At the PBEsol level, the band of the antisymmetric C-H stretch of CH3 bonded to N (the lower in wavenumber of 2 such; 5 modes per cell) at the reacting site after the step Si-H* + Hf(NEtMe)4 → Si-Hf(NEtMe)3* + HNEtMe on H-passivated Si(100)-2×1 surface made up of H–Si–Si–H dimers (1.2 nm² cell) (remark: the product may have lower forms) shows a harmonic wavenumber (intensity-weighted mean) of 2922 cm-1.